Computed values

[r²SCAN+rVV10] sodium silver bromide Na6AgBr8 (Fm-3m): interband ε2 (3 eV) = 0.32, interband ε2 (5 eV) = 0.32
[r2SCAN meta-GGA] LaAg7Zn5 intermetallic (Imm2): interband ε2 (0.5 eV) = 123, interband ε2 (0.75 eV) = 77, interband ε2 (1 eV) = 55, interband ε2 (1.25 eV) = 33, interband ε2 (1.5 eV) = 21, interband ε2 (2 eV) = 12
[r2SCAN meta-GGA] yttrium gallium germanide Y2Ga3Ge2 (C2/m): interband ε2 (0.5 eV) = 57, interband ε2 (0.75 eV) = 45, interband ε2 (1 eV) = 45, interband ε2 (1.25 eV) = 40, interband ε2 (1.5 eV) = 37, interband ε2 (2 eV) = 29
[r²SCAN+rVV10] BaSnTe2F (P4/nmm): interband ε2 (0.5 eV) = 2.3, interband ε2 (0.75 eV) = 3.9, interband ε2 (1 eV) = 11, interband ε2 (1.25 eV) = 7.9, interband ε2 (1.5 eV) = 10, interband ε2 (2 eV) = 11